Sc₆PtSe₂ [P6̄2m], neutral selenium self-interstitial (Seᵢ), 27-atom supercell, elemental reference states by r2SCAN meta-GGA => E_form -0.22 eV
ordered HfTa₀.₇₅Nb₀.₂₅N [I4mm] by DFT (PBEsol) => bulk elastic modulus 235 GPa
ScSbTe [I4/mmm], neutral vacant antimony site (VSb), 30-atom supercell, elemental reference states by DFT (PBEsol) (remark: doubtful) => E_form -0.69 eV
NaBTiO4 [I-4], In substituting for B, 1 in 5 by RS-DDH => calculated max. energy gap near EF 6.881 eV, calculated E_LUMO − E_HOMO 6.881 eV
NbSnS₂Se₂ [P3̄m1], iron on the tin site (FeSn), 1 in every 4 substituted by r²SCAN+rVV10 (remark: doubtful: the run may have ended in a false, metastable or unconverged electronic or spin state) => cell spin magnetic moment 2.959 μB, largest on-site spin moment 1.419 μB
GaAl₂N₂P [P1], tin on the aluminum site (SnAl) (site 3 of 4), 1 in every 8 substituted by r²SCAN+SOC (remark: doubtful: it includes the strain energy of another functional's geometry) => energy of substitution 3.36 eV
Pd₃AuSn₆ [R3̄m], (112̄0) surface, t_film = 4.4 Å by r2SCAN meta-GGA => work function 4.40 eV
B20 CoSi [P213], In substituting for Co, 1 in 16 by r²SCAN+rVV10 => energy of substitution 5.01 eV
Ir6CoNi [C2/m], neutral Co-on-Ir antisite (next to 1 Co, 8 Ir and 3 Ni), 32-atom cell, from the pure elements by MACE-MPA-0 (machine-learned potential) => E_form 0.11 eV
MnPd2Au [P4/mmm], neutral H interstitial, 32-atom cell, from the pure elements by SevenNet-0 (machine-learned potential) (remark: doubtful: it relaxed to a cell whose proportions differ from the given one's by over 8%) => E_form 1.14 eV
NbFe3Ga2 [P-3m1], (10-10) surface, 10.7 Å film by DFT (PBEsol) => average distance from each atom to its closest neighbor 2.436 Å, film thickness t from the outermost nuclear positions 9.558 Å, minimum nearest-neighbour distance 2.365 Å
ordered Ta₀.₅Nb₀.₅Au [Cmm2], (010) surface, t_film = 8.4 Å by optB88-vdW => work function 4.47 eV
MgGa₂SiN₄ [I4̄2m], cadmium on the gallium site (CdGa), 1 in every 10 substituted by MS0 (remark: doubtful: it includes the strain energy of another functional's geometry) => energy of substitution 3.94 eV
FeCo₆Pd [P3m1] by EAM (force field) (remark: without LO-TO splitting) => ω_max(Γ) 309 cm-1
Mn₃Pd₁₂Sb [P4/mmm] by r²SCAN+rVV10 => density of states within about 0.4 eV of the Fermi energy 0.675 states/eV per atom, spin polarization around the Fermi energy -10.92 %, largest on-site spin moment 4.293 μB
InAl2Ga3Se5S [Cm] by r²SCAN-L (remark: doubtful: it includes the strain energy of another functional's geometry) => ΔEf -0.73 eV/atom